formula & space group & expt. & method & result \\
\hline
Ca$_{3}$CdO$_{4}$ & No. 129 & - & r²SCAN+rVV10 & crystal density 4.58 g/cm^3; decomposition energy (negative if stable) 9 meV atom⁻¹; atomization energy per atom 5.21 eV per atom \\
Bi$_{5}$Ir$_{3}$Mo$_{12}$O$_{48}$ & No. 146 & - & DFT (r2SCAN) & crystal density 4.32 g/cm^3; decomposition energy (negative if stable) 51 meV atom⁻¹; atomization energy per atom 5.27 eV per atom \\
Ni6Au11Ge7 & P21 & - & DFT (r2SCAN) & crystal density 13.26 g/cm^3; decomposition energy (negative if stable) 67 meV atom⁻¹; atomization energy per atom 3.93 eV per atom; density of states at the Fermi energy 0.30 per eV per atom \\
INdS & No. 129 & INdS (rhombohedral, R-3m): density = 5.01 g/cm³ (X-ray density) & r²SCAN+rVV10 & crystal density 5.70 g/cm^3; decomposition energy (negative if stable) 43 meV atom⁻¹ \\
KSi$_{4}$Y$_{3}$ & No. 59 & - & DFT (r2SCAN) & crystal density 3.66 g/cm^3; decomposition energy (negative if stable) 45 meV atom⁻¹; atomization energy per atom 4.65 eV per atom; density of states at the Fermi energy 0.46 per eV per atom \\
MgPd$_{2}$Sn & No. 225 & - & DFT (r2SCAN) & crystal density 8.85 g/cm^3; decomposition energy (negative if stable) -18 meV atom⁻¹; atomization energy per atom 3.95 eV per atom; density of states at the Fermi energy 0.33 per eV per atom \\
MgAu2SiS4 & I-42m & - & r²SCAN+rVV10 & crystal density 5.68 g/cm^3; decomposition energy (negative if stable) 189 meV atom⁻¹; atomization energy per atom 3.88 eV per atom \\
CsTi24O6N21 & Cm & - & DFT (r2SCAN) & crystal density 4.92 g/cm^3; decomposition energy (negative if stable) 5 meV atom⁻¹; atomization energy per atom 6.60 eV per atom; density of states at the Fermi energy 0.36 per eV per atom \\
LaB2 & P6/mmm & - & DFT (r2SCAN) & crystal density 6.42 g/cm^3; atomization energy per atom 5.70 eV per atom; density of states at the Fermi energy 0.587 per eV per atom \\
AuLa$_{4}$Rh$_{2}$ & No. 122 & - & r²SCAN+rVV10 & crystal density 8.53 g/cm^3; decomposition energy (negative if stable) 10 meV atom⁻¹; atomization energy per atom 5.34 eV per atom; density of states at the Fermi energy 0.93 per eV per atom \\
AlSiTeY & No. 164 & - & r²SCAN+rVV10 & crystal density 4.34 g/cm^3; decomposition energy (negative if stable) 109 meV atom⁻¹; atomization energy per atom 4.62 eV per atom; density of states at the Fermi energy 0.22 per eV per atom \\
Zr12As13 & P2/m & - & DFT (r2SCAN) & crystal density 6.47 g/cm^3; decomposition energy (negative if stable) 41 meV atom⁻¹; atomization energy per atom 5.47 eV per atom; density of states at the Fermi energy 0.39 per eV per atom \\